Simulation summary

Task: estimate the PET-OMAD-S (machine-learned potential) result for 2H-YCuO2.
Answer: arithmetic mean of the Voigt and Reuss shear moduli 54.94 GPa, Young's modulus (Voigt–Reuss–Hill average) 143.6 GPa, elastic constant C11 195.5 GPa, elastic constant C12 57.74 GPa, elastic constant C13 89.21 GPa and elastic constant C33 284.6 GPa

Q: What does r2SCAN meta-GGA give for ordered SnSe0.5S0.5 (Cm)?
A: The computed VBM–CBM gap is 1.37 eV.

Q: What does DSH give for Te2Se (P6_3mc) (+3% uniaxial strain along [1-100], other dimensions held)?
A: The computed VBM–CBM gap is 0.55 eV.

Task: estimate the r2SCAN meta-GGA result for NaLi2TlI4 (Cmmm).
Answer: highest phonon frequency at q = 0 for the cell used in the calculation 202.2 1/cm